First-principles data

Q: What does DFT (r2SCAN) give for tetragonal ReGa3 (space group P42/mnm)?
A: The volume is 18 Å³ per atom.